1. alpha-aluminum oxide, complex of an Al vacancy defect and a Ga-for-Al substitution, charge -1, spin 1, about C1 symmetry, nucleus: Al with 6 O at 1.83 to 1.96 Å, 8.25 Å from the atom with the most spin: r²SCAN on HSE06 geometries (remark: the isotropic part lacks core polarization) isotropic ²⁷Al hyperfine coupling a -11.6 MHz, axial ²⁷Al hyperfine coupling b (A∥ = a + 2b) 0.53 MHz
2. wurtzite aluminum nitride, complex of an Al vacancy defect and a Be-for-Al substitution, charge -1, spin 3/2, about Cs symmetry, nucleus: Al with 4 N at 1.85 to 1.90 Å, 3.79 Å from the atom with the most spin, mean of 2 alike: DD-PBE0 on HSE06 geometries (remark: a state with opposed spins is lower; the ground state is unsure; the isotropic part lacks core polarization) isotropic ²⁷Al hyperfine coupling a -7.28 MHz, axial ²⁷Al hyperfine coupling b (A∥ = a + 2b) 0.45 MHz